Formula & Symmetry & System & Method & Remark & log₁₀ c$_{eq}$ (dissolved C atoms per host atom, T = 100 °C) & log₁₀ c$_{eq}$ (dissolved C atoms per host atom, T = 400 °C) & log₁₀ c$_{eq}$ (dissolved C atoms per host atom, T = 800 °C) \\
\hline
TaSi$_2$ & P6$_2$22, no. 180 & C at an interstitial site ($\mathrm{C_{i}}$), P_CH$_4$ = P_H$_2$ = 1 bar, solid solution only, compounds not considered & r2SCAN+rVV10 on rescaled r2SCAN geometries & not checked against measurements & -53.7 & -27.6 & -15.2 \\